RbCaO3(O2)2 in Pm by r2SCAN -> formation energy -1.0 eV per atom
FeTiF₈ in Pmn2₁ by r²SCAN+U+rVV10 -> formation energy -2.8 eV per atom
LiBePO4 in Pc by r²SCAN0 -> formation energy -2.8 eV per atom
La₂GaGe₂ in Immm by r2SCAN -> formation energy -0.8 eV per atom
Cs₂Sn₂Se₂S₃ in P4̄3m by r²SCAN+rVV10 -> formation energy -0.9 eV per atom
Rb₂Ge₄O₉ in C2/m by r2SCAN -> formation energy -1.8 eV per atom
MgAl2Se4 in R-3m by PBE -> formation energy -1.0 eV per atom
Ba₂HgCdTe₄ in I4̄2m by HSE06 -> formation energy -1.2 eV per atom
Cs2CaMgF6 in R-3m by r²SCAN0 -> formation energy -3.7 eV per atom
YCo4Ga in P-6m2 by r2SCAN -> formation energy -0.2 eV per atom
NaPO₂F₂ in P4̄2₁m by rev-vdW-DF2 -> formation energy -2.5 eV per atom
Ba₂PtPo₆ in Fm3̄m by r²SCAN+rVV10 -> formation energy -0.8 eV per atom
bismuth manganite in Pnma by r2SCAN -> formation energy -1.7 eV per atom
NaPt₂Te in R3̄m by r2SCAN -> formation energy -0.2 eV per atom
Li3Ni2F10 in P2 by r²SCAN+U -> formation energy -2.3 eV per atom
H2SO4 in C2/c by r2SCAN -> formation energy -1.2 eV per atom [experimental value: H2SO4 (phase not stated): formation enthalpy = -193.1 kcal/mol (from rhombic sulfur and gaseous elements)]